formula, space group, system, method, remark, result
an O vacancy with added 2 H near the interface of amorphous SiO2 on β-Ga2O3(-201), -, 1.0 Å into the β-Ga2O3 from interface 1, DFT-r2SCAN, one site in one model; includes a wider rearrangement of the stack; its depth differs with its charge; not checked against measurements, "E_bind(2 H) referenced to free atoms, positive for binding, q = +2 for both initial and final states 5.37 eV; E_bind(2 H) referenced to free atoms, positive for binding, q = +1 for both initial and final states 5.37 eV; binding energy (positive if bound) relative to 2 free H atoms (Fermi level at mid-gap of β-Ga2O3) 5.37 eV"
HfZrO4, Pc, "Sc on Hf's site next to a vacancy of O, on the O site with 2 Hf + 2 Zr neighbours at a mean 2.19 Å, net spin 0 μB at charge -1 and 1 μB at charge -2", DD-r2SCAN, the pair isn't bound at some charges; the host also self-traps holes; such values missed their lab check, "PL FWHM (0 K, hole capture, initial charge -2) 0.50 eV"
an extra B atom in amorphous Ti35Al15N50, -, "in one cell, at the highest saddle of the easiest endless path, with nearby atoms N 1.43, N 1.44, Ti 2.23, Ti 2.33, Ti 2.53 Å away, without zero-point energy", RPBE on rescaled r2SCAN geometries, "not checked against measurements; a site's energy may be too low, if the glass itself settled; a cell of the glass isn't fully settled; the settled glass's own saddles weren't calculated, which makes the barrier unsure; a most stable site has a host atom moved to another place, and a lower one may have been missed; for H in metallic glasses such barriers are mostly above the measured ones; a learned potential made the glass", activation energy for diffusion 2.85 eV
non-crystalline In-Ga oxide of metal composition In:Ga = 1:5, -, "O atom (bonded to 3 Ga; to 1 In and 3 Ga without the defect; 2.74 Å from the defect) at an O vacancy (charge +2; the missing O was bonded to 3 Ga; nearest metals Ga at 2.1 Å, Ga at 2.4 Å, Ga at 3.0 Å, Ga at 3.1 Å and Ga at 3.6 Å)", LAK on r2SCAN geometries, such values missed their lab check; a learned potential made the glass; includes a lasting rearrangement of the glass, NQCC C_Q for ¹⁷O 5.00 MHz
monoclinic zirconium dioxide, -, "substitutional gold on the zirconium site (AuZr), M_tot = 1 μ_B at q = -2, M_tot = 0 μ_B at q = -3, metastable state at q = -2", DD-r2SCAN, it has rearranged away from the named sites, configuration-coordinate difference ΔQ between the q = -2 and q = -3 equilibrium geometries 16.51 amu^½ Å; largest atomic displacement between the -2 and -3 charge states 1.10 angstrom
tantalum trialuminide (TaAl3), "I4/mmm, No. 139", "D0₂₂, shear on (001) in the [010] direction under P = 4 GPa, remaining stresses relaxed, stress and strain relative to the hydrostatic reference", DFT-r2SCAN, past the first instability in r2SCAN, separation of the tantalum–aluminum neighbours most extended by the load when sheared to 24.5% strain 3.372 angstrom; separation of the tantalum–aluminum neighbours most extended by the load when sheared to 28% strain 3.470 angstrom; separation of the tantalum–aluminum neighbours most extended by the load when sheared to 30% strain 3.526 angstrom; separation of the tantalum–aluminum neighbours most extended by the load when sheared to 31.5% strain 3.570 angstrom; separation of the tantalum–aluminum neighbours most extended by the load when sheared to 32.4% strain 3.599 angstrom; separation of the tantalum–aluminum neighbours most extended by the load when sheared to 33.2% strain 3.634 angstrom
"TiN(111), with a full layer of O in the places of the next N, and H on one O in three", -, "band of the O-H stretch of hydrogen-bonded OH bonded to three Ti (the lower in wavenumber of 2 such; one mode per cell) at the reacting site after the step O-H* + MoO2Cl2 → O-MoO2Cl* + HCl, 0.9 nm² cell", rev-vdW-DF2, such values missed their lab check in r2SCAN+rVV10; an idealized termination; the product may have lower forms, harmonic wavenumber 3294 cm-1
otherwise clean GaN(10-10) surface, -, "reaction N2H4(g) + H* → N2H3* + H2(g) (exchange with a surface group; the molecule's H atom bonds to the surface group's H atom, and the rest of the molecule stays on the surface) at a surface Ga atom, 1.32 nm² slab cell", r2SCAN+rVV10, not checked against measurements, transition state energy with respect to the isolated reactants -0.21 eV; reverse barrier from the adsorbed products 0.54 eV
amorphous indium gallium zinc oxide with an atomic ratio of In:Ga:Zn = 1:3:2, -, "O atom (bonded to 3 Ga; 2.86 Å from the defect) at an O vacancy (charge +2; the missing O was bonded to 3 Ga; nearest metals Ga at 1.9 Å, Ga at 2.1 Å, Ga at 2.4 Å, Ga at 3.3 Å and Ga at 3.3 Å)", DFT-r2SCAN, such values missed their lab check; a learned potential made the glass; includes a lasting rearrangement of the glass, NQCC C_Q for ¹⁷O 5.21 MHz; electric-field-gradient (EFG) asymmetry η 0.40
amorphous Ga-Zn oxide (Ga:Zn = 1:5), -, "Zn atom (bonded to 3 O; to 4 O without the defect; 2.11 Å from the defect) at an O vacancy (charge 0; the missing O was bonded to 2 Ga and 1 Zn; nearest metals Ga at 1.5 Å, Ga at 1.5 Å, Zn at 2.1 Å, Zn at 3.0 Å and Zn at 3.4 Å)", DFT-r2SCAN, not checked against measurements; a learned potential made the glass; with the core hole its sign may differ, "initial-state Zn 1s core-level binding energy shift relative to the Zn average in the defect-free film 1.05 eV; initial-state contribution to the Zn 1s binding energy shift, referenced to the same atom with no defect present 0.85 eV"
elementary step Ir(MeNC(Me)NMe)(CO)2* → Ir(CH3NC(CH3)NCH2)(CO)2* + H* on an O-precovered (7.4 nm⁻²) Ir(111) slab, -, "1.61 nm² cell, Me-amd: N,N'-dimethylacetamidinate", harmonic transition-state theory on RPBE//rev-vdW-DF2, "may be too fast, as any rise to the separated fragments isn't counted; the reactant is unbound in this method, so this means little", "log10(k_1/s⁻¹), forward step, T = 200 °C 13.0; log10(k_1/s⁻¹), forward step, T = 300 °C 13.1; log10(k_1/s⁻¹), forward step, T = 400 °C 13.1"
N2H4 adsorbed on C6H6-precovered Mo(110) with 1.1 C6H6 per nm², -, simulation cell of 1.75 nm² in the surface plane, r2SCAN+rVV10//rev-vdW-DF2, the same calculation in rev-vdW-DF2 missed its lab check on clean surfaces; the clean surface's cell may differ in width, "E_ads − E_ads(clean surface), positive if weaker 0.26 eV"
the reaction CoCp(CO)2* + O* → Co(CO)2* + cyclo[CH(O)CHCHCHCH]* on Co(0001), -, -, harmonic transition-state theory on RPBE//rev-vdW-DF2, "the path may rise further; a lower path, on which other bonds change too, may exist; only an estimate, as no saddle converged", "log10 of the forward rate constant in s⁻¹ at 200 °C, per site at unit coverages -24.5; log10 of the forward rate constant in s⁻¹ at 300 °C, per site at unit coverages -18.2; log10 of the forward rate constant in s⁻¹ at 400 °C, per site at unit coverages -13.7; log10 of the reverse reaction rate per site in s⁻¹ at unit coverages and 300 °C -7.2"
Pd in place of one Ru atom in the top plane of the stepped Ru(10-15) surface, -, -, BEEF-vdW on rescaled rev-vdW-DF2 geometries, the same calculation in rev-vdW-DF2 missed its lab check on pure metals, substitution energy of Pd for Ru relative to bulk Pd and bulk Ru -0.62 eV; segregation energy E_seg with respect to the same type of site at a depth of 3.9 Å (negative if this site is favoured) -1.18 eV
zirconium monocarbide (ZrC), "Fm-3m, No. 225", "vacancy-mediated silver diffusion, C-site substitutional–vacancy pair, vacancy also on the C site", DFT-r2SCAN, -, QTAIM (Bader) net atomic charge of Ag at the saddle point -0.77 e; μ(Ag) at the transition state 0 μB; relaxation volume at the saddle point 22.5 Å³; minimum Ag-C distance at the transition state 2.30 angstrom; minimum Ag-Zr distance at the transition state 2.57 angstrom
tetragonal SrTiO3, I4/mcm, "Sc on Ti's site, charge -1, atom: Sr with 12 O at 2.59 to 2.95 Å, 3.4 Å from the defect", DFT-r2SCAN, -, ground-state q_Bader(Sr) 1.62 e; defect-induced change in the Bader charge on strontium -0.01 e